In the lab, GaAs (phase not stated) shows a thermal conductivity of 45 W/(m K) (undoped, lattice thermal conductivity). In the lab, unstrained GaAs (F-43m) shows a thermal conductivity of 46 W/(m K) (typical value). Calculations on 2H-GaAs (-1% biaxial strain in the (11-20) plane) with PET-OMAD-S (machine-learned potential) yield a directionally averaged lattice thermal conductivity κ$_L$ at room temperature of 28.20 W/mK, a κ$_{lat}$ ⊥ c at room temperature of 28.27 W/mK, a κ$_L$ along the c axis at room temperature of 28.05 W/mK and a Tr(κ$_L$)/3 at room temperature with zero isotopic mass variance of 28.63 W/mK.
Calculations on ScAuGe (space group F-43m) with HSE yield a computed energy band gap of 0.5 eV.
Calculations on CaSc2ZrO6 (space group R3) (at 2.5 GPa) with r²SCAN yield an a of 5.456 Å, a c-axis length of 14.34 Å, a D$_{calc}$ of 4.276 g/cm3, an average distance from each atom to its closest neighbor of 2.074 Å, a shortest O–neighbor distance in the first coordination shell of 2.029 Å and a distance from O to its farthest first-shell neighbor of 2.456 Å.
Calculations on CsK2TlCl4 (space group P2/m) (+0.8% biaxial strain in the (001) plane) with GGA-PBEsol yield a strain energy of 0.276 meV/atom and an average in-plane stress (tensile positive) of 0.166 GPa.
Calculations on sinoite (Si$_2$N$_2$O) (-4.5% biaxial strain in the (010) plane, other dimensions held) with GGA-PBEsol yield a strain energy of 48.64 meV/atom and an average in-plane stress (tensile positive) of -14.79 GPa.
Calculations on rhombohedral Sc$_2$SiTe (space group R$\bar{3}$m) with v2-sregTM yield a computed energy band gap of 0.0 eV.
Calculations on tetragonal TaOsRh$_2$ (space group P4/mmm) with MACE-MPA-0 (machine-learned potential) yield a Hill shear modulus of 160.6 GPa, a Young's modulus E in the Hill approximation of 409.1 GPa, a C$_{11}$ of 451.9 GPa, a C$_{12}$ of 252.4 GPa, a C$_{13}$ of 203.9 GPa and a C$_{33}$ of 493.8 GPa.
With MS-B86bl, we obtain for cubic CoRh$_3$Si$_8$ (space group Pm$\bar{3}$m) a volume per atom of 14 Å³ per atom.